Task: estimate the HSE06 on r²SCAN geometries result for an O atom (bonded to 1 In, 1 Ga and 2 Zn; 2.70 Å from the defect) at an O vacancy (charge +2; the missing O was bonded to 2 In, 1 Ga and 1 Zn; nearest metals In at 2.0 Å, Zn at 2.0 Å, In at 2.4 Å, Ga at 2.6 Å and Ga at 3.6 Å) in non-crystalline In–Ga–Zn oxide with [In]:[Ga]:[Zn] = 2:3:1 (remark: such values missed their lab check; a learned potential made the glass).
Answer: ¹⁷O QCC (C_Q) 4.35 MHz

Task: estimate the HSE06 on r²SCAN geometries result for an O atom (of a hydroxyl; neighbours In at 2.21 Å (which has 5 O), In at 2.22 Å (4 O); H at 0.987 Å; 0.99 Å from the defect) at interstitial H (charge -1; as a hydroxyl; nearest metals In at 2.5 Å, In at 2.6 Å, In at 2.8 Å, In at 3.0 Å and In at 3.3 Å) in amorphous indium gallium oxide with an atomic In:Ga ratio of 3:1 (remark: such values missed their lab check; a learned potential made the glass; it may ionize in a larger cell; metals trap two of the electrons, and in HSE06 such forms are almost never as stable as charge +1).
Answer: ¹⁷O QCC (C_Q) -4.51 MHz and η_Q 0.73

Task: estimate the LAK on r²SCAN geometries result for an O atom (bonded to 2 In and 1 Ga at 1.83 to 2.10 Å) in amorphous In-Ga oxide (In:Ga = 1:1) (defect-free, quenched sample 6) (remark: such values missed their lab check; a learned potential made the glass).
Answer: ¹⁷O QCC (C_Q) 3.72 MHz

Q: What does LAK on r²SCAN geometries give for an O atom (bonded to 4 In at 2.12 to 2.63 Å) in amorphous In-Zn oxide (In:Zn = 5:1) (defect-free, quenched sample 4) (remark: such values missed their lab check; a learned potential made the glass)?
A: The ¹⁷O QCC (C_Q) is 2.91 MHz.

Task: estimate the HSE06 on r²SCAN geometries result for an O atom (bonded to 4 In; 3.89 Å from the defect) at interstitial H (charge +1; as a hydroxyl; nearest metals In at 2.6 Å, In at 2.6 Å, In at 2.6 Å, In at 2.7 Å and In at 2.8 Å) in amorphous In2O3 (remark: such values missed their lab check; a learned potential made the glass).
Answer: ¹⁷O QCC (C_Q) 2.17 MHz

Task: estimate the LAK on r²SCAN geometries result for an O atom (bonded to 1 In, 1 Ga and 1 Zn; 1.64 Å from the defect) at an O vacancy holding two H (charge +2; as one H on metal and a hydroxyl; the missing O was bonded to 1 In, 1 Ga and 1 Zn; nearest metals Zn at 1.9 Å, Ga at 2.1 Å, In at 2.9 Å, Ga at 3.3 Å and Ga at 3.3 Å) in non-crystalline In–Ga–Zn oxide with [In]:[Ga]:[Zn] = 1:2:1 (remark: such values missed their lab check; a learned potential made the glass).
Answer: ¹⁷O QCC (C_Q) -3.87 MHz

Q: What does HSE06 on r²SCAN geometries give for an O atom (bonded to 1 In and 3 Zn; 3.47 Å from the defect) at an O vacancy with one H 4.2 Å away (charge -1; as H on metal; the missing O was bonded to 1 In and 3 Zn; the metals nearest to the vacant site are Ga at 1.5 Å, In at 1.8 Å, Zn at 2.5 Å, Zn at 2.6 Å and Zn at 3.3 Å) in amorphous In-Ga-Zn oxide (In:Ga:Zn = 1:1:4) (remark: such values missed their lab check; a learned potential made the glass; metals trap two of the electrons, and in HSE06 such forms are almost never as stable as charge +1)?
A: The ¹⁷O QCC (C_Q) is -1.95 MHz.

Q: What does LAK on r²SCAN geometries give for an O atom (of a hydroxyl; neighbours Ga at 1.92 Å (which has 4 O), Zn at 2.01 Å (4 O), Zn at 2.28 Å (5 O); H at 1.025 Å; 1.02 Å from the defect) at interstitial H (charge +1; as a hydroxyl; nearest metals Ga at 2.2 Å, Ga at 2.4 Å, Zn at 2.5 Å, Zn at 2.7 Å and Zn at 2.9 Å) in amorphous gallium zinc oxide with an atomic Ga:Zn ratio of 1:2 (remark: such values missed their lab check; a learned potential made the glass)?
A: The ¹⁷O QCC (C_Q) is 4.44 MHz and the η_Q is 0.75.

Q: What does HSE06 on r²SCAN geometries give for an O atom (bonded to 3 Ga; 2.59 Å from the defect) at interstitial H (charge +1; as a hydroxyl; nearest metals Ga at 2.4 Å, Ga at 2.5 Å, Ga at 2.5 Å, Ga at 2.6 Å and Ga at 3.0 Å) in amorphous Ga2O3 (a-Ga2O3) (remark: such values missed their lab check; a learned potential made the glass)?
A: The ¹⁷O QCC (C_Q) is 5.87 MHz.

Q: What does HSE06 on r²SCAN geometries give for an O atom (bonded to 2 Ga and 1 Zn; 2.77 Å from the defect) at interstitial H (charge -1; as H on metal; nearest metals Zn at 1.7 Å, Ga at 1.7 Å, Zn at 2.5 Å, Ga at 2.9 Å and Ga at 3.1 Å) in amorphous gallium zinc oxide with an atomic Ga:Zn ratio of 5:1 (remark: such values missed their lab check; a learned potential made the glass; usually not the lowest form at this charge)?
A: The ¹⁷O QCC (C_Q) is 5.27 MHz.

Task: estimate the LAK on r²SCAN geometries result for an O atom (bonded to 3 Ga at 1.81 to 1.98 Å) in amorphous indium gallium oxide with an atomic In:Ga ratio of 1:5 (non-defective cell, melt-quench realization 7) (remark: such values missed their lab check; a learned potential made the glass).
Answer: ¹⁷O QCC (C_Q) 5.54 MHz

Task: estimate the r2SCAN result for an O atom (bonded to 3 Zn; 2.60 Å from the defect) at interstitial H (charge -1; as H on metal; nearest metals Zn at 1.7 Å, Zn at 1.7 Å, Zn at 2.9 Å, Zn at 3.1 Å and Zn at 3.2 Å) in amorphous indium zinc oxide with an atomic In:Zn ratio of 1:5 (remark: such values missed their lab check; a learned potential made the glass; usually not the lowest form at this charge).
Answer: ¹⁷O QCC (C_Q) 4.47 MHz and η_Q 0.76